Simulation summary

tetragonal MgCuZn$_{2}$Se$_{4}$ (magnesium copper zinc selenide) [I$\bar{4}$2m], (100) surface plane, slab thickness = 5.6 Å / r2SCAN+D3(BJ) / DOS within ~0.2 eV of E$_{F}$ 0.391 states/eV per atom
monoclinic InAuCuIrSc$_{4}$ [P2/m] / HISS+SOC / DOS within ~0.4 eV of E$_{F}$ 0.414 states/eV per atom
intermetallic TiZn$_{3}$, (0001) film, approximately 8 Å thick, with Ag on the outermost Zn sites / DFT (PBEsol) / E$_{vac}$ − E$_{F}$ 4.67 eV
tetragonal Rb$_{3}$MgH$_{5}$ (rubidium magnesium hydride) [I4/mcm] / WC / computed max. energy gap near E$_{F}$ 2.894 eV / computed energy of the lowest unoccupied state relative to the highest occupied state 2.894 eV